Simulation summary

Within DFT-PBE, the ordered CdS₀.₂Se₀.₈ (112̄0) surface (R3m, No. 160) (8.7 Å thin film) is found to have a mean nearest-neighbour distance of 2.597 Å, a separation of the film's two opposite outermost atomic planes of 7.042 Å and a minimum atomic pair distance r_min of 2.499 Å.
Within DFT-PBE, the (010) surface of WMo (Cmmm) (6.7 Å film) is found to have a mean nearest-neighbour distance of 2.689 Å, a separation of the film's two opposite outermost atomic planes of 4.348 Å and a minimum atomic pair distance r_min of 2.686 Å.
Within DFT-PBE, the Nb₂CN (0 1 0) surface (C2/m, No. 12) (7.9 Å thin film) is found to have a mean nearest-neighbour distance of 2.115 Å, a separation of the film's two opposite outermost atomic planes of 6.417 Å and a minimum atomic pair distance r_min of 2.071 Å.
Within DFT-PBE, the Fe₃Co₂Ni (1 1 0) surface (P4/mmm, No. 123) (4.1 Å thin film) is found to have a mean nearest-neighbour distance of 2.373 Å, a separation of the film's two opposite outermost atomic planes of 2.130 Å and a minimum atomic pair distance r_min of 2.366 Å.